Calculated properties

Q: What does r2SCAN meta-GGA give for Cu2Pd2Sn (#12)?
A: The V/N is 14.8 Å³ per atom.

Task: estimate the r2SCAN+D3(BJ) result for C18H14O2Se2 (P-1).
Answer: V/N 10.6 Å³ per atom

Q: What does PET-MAD-S 1.6 (machine-learned potential) give for AuCd-type MoPt ([100] axis strained uniaxially by -1%)?
A: The V/N is 15.0 Å³ per atom.

Task: estimate the rev-vdW-DF2 result for GeP4S7 (P-3m1).
Answer: V/N 18.4 Å³ per atom

Q: What does optPBE-vdW give for Ba5In (P4/mmm)?
A: The V/N is 54.2 Å³ per atom.

Task: estimate the Stillinger-Weber (force field) result for Cd3HgTe4 (Pmm2).
Answer: V/N 33.9 Å³ per atom

Task: estimate the PET-MAD-S 1.6+D3(BJ) (machine-learned potential) result for C4H9NO4Se (#7) (at 3 gigapascals).
Answer: V/N 8.4 Å³ per atom

Task: estimate the PET-MAD-S 1.6 (machine-learned potential) result for BaSb (#187).
Answer: V/N 42.6 Å³ per atom